Within r2SCAN, for the best-conducting or the mean polarisation, CaAu2Ge2 in I4/mmm, #139 is found to have a lowest plasmon energy ħω_p (highest-conductivity or averaged polarization) of 13.93 eV. Within r2SCAN meta-GGA, LiYReH6 in F-43m is found to have a volumetric mass density of 5.60 g/cm3 and a cohesive energy (E_coh) of 3.40 eV/atom. Within r2SCAN meta-GGA, cubic Ti2C is found to have a cell volume per atom of 13.3 Å^3/atom. Within DFT (PBEsol), Ti2SiAs3 in P-4m2 is found to have a ρ_max/ρ_min over crystal directions of 5.80, an intrinsic (phonon-limited) resistivity along the easy transport direction at 300 K of 22.83 μΩ-cm, an electrical resistivity of a square nanowire 8 nm wide at 300 K of 42.4 μΩ-cm, a Drude scattering time τ at 300 K of 12.9 fs, an unscreened plasma energy ħω_p calculated with the PBEsol functional of 3.46 eV and a Ziman resistivity ρe-ph at T = 77 K of 4.03 μΩ-cm. CaAsS3 in P21/c, #14 was studied in r2SCAN with independent particles and HSE06's gap, at 589 nm, where its birefringence Δn at 589 nm for a photon energy below the direct gap equals 0.069 and its refractive index at 589 nm (for photon energies below the direct gap) equals 2.53. Within r2SCAN meta-GGA, Y2Zr3O9 in P1, #1 is found to have a magnetic moment per atom of 0.00 μB/atom. BaZnTe2O7 in Ama2, #40 was studied in r2SCAN meta-GGA, where its hole effective mass in the heaviest direction equals 26 m_0, its energy separation to the next band at the valence band maximum equals 0.08 eV, its min[E_CB2(k) − E_CB1(k)] for k near the CBM equals 0.68 eV, its smallest energy separation to the next band among states near the valence band maximum equals 0.00 eV, its abs(Ec↑ − Ec↓) equals 0.00 eV and its energy separation between the VBM and the opposite-spin valence band edge equals 0.00 eV. La2IO6Cl in P21212, #18 was studied in r2SCAN meta-GGA, where its volumetric mass density equals 5.40 g/cm3, its energy above the convex hull of competing phases equals 9 meV atom⁻¹ and its cohesive energy (E_coh) equals 4.92 eV/atom. NaTi2N3 in P-3m1 was studied in DFT (PBEsol), where its volumetric mass density equals 4.26 g/cm3. Within r2SCAN meta-GGA, calcite LuBO3 (temperature: 300) is found to have a κL along the highest-κ direction at 300 K (r2SCAN, BTE) of 9.42 W/m·K, an average lattice thermal conductivity κL at 300 K without isotope scattering (Boltzmann transport equation, r2SCAN) of 8.97 W/m·K, a 4-phonon to total scattering rate ratio for heat-carrying modes (phonon BTE, r2SCAN, 300 K) of 5 % and a MFP below which phonons contribute 50% of κ_lat at 300 K (r²SCAN, BTE) of 51.3 nm. Within DFT (PBEsol), C15 LaRh2 is found to have an intrinsic (phonon-limited) resistivity along the easy transport direction at 300 K of 27.16 μΩ-cm, a ρ_max/ρ_min over crystal directions of 1.00 and an electrical resistivity of a square nanowire 8 nm wide at 300 K of 51.9 μΩ-cm. ThIrSb in P-62m, #189 was studied in r2SCAN meta-GGA, where its E_form equals -0.89 eV/atom. Within a learned potential, quasi-harmonic to first order, on a structure that the potential relaxed and DFT didn't, La2Ru3Si5 in Ibam, #72 is found to have an axial thermal expansivity (1/c)(dc/dT) at 300 K from an ML potential of 13.3 ×10⁻⁶ K⁻¹. Within Boltzmann equation in PET-MAD, on a structure that the potential relaxed and DFT didn't, LiCdGaF6 in P-31c, #163 (temperature: 300) is found to have an average lattice thermal conductivity at 300 K from the Boltzmann transport equation with a machine-learned potential of 2.20 W/m·K, a κph at 300 K along the most thermally conductive direction, from the BTE using a machine learning potential (MLP) of 2.86 W/m·K, a smallest principal value of the MLIP-based BTE lattice thermal conductivity tensor at 300 K of 1.87 W/m·K, a highest-to-lowest directional ratio of lattice thermal conductivity κl at 300 K obtained by solving the BTE with a machine learning potential (MLP) of 1.53, an average lattice thermal conductivity without isotope scattering at 300 K from the Boltzmann transport equation with a machine-learned interatomic potential of 2.21 W/m·K and an average phonon broadening relative to mode frequency at 300 K from the BTE with a machine-learning force field of 5.7 %. Within r2SCAN with independent particles and r2SCAN's gap, where absorption reaches 1 per μm, SrAs in P63/mmc, #194 (gap: own, wavelength: 589, thickness: 500) is found to have an E(α = 1 μm⁻¹) of 0.50 eV. Within a learned potential, quasi-harmonic to first order, on a structure that the potential relaxed and DFT didn't, skutterudite YOs4P12 is found to have an axial thermal expansivity (1/c)(dc/dT) at 300 K from an ML potential of 6.1 ×10⁻⁶ K⁻¹.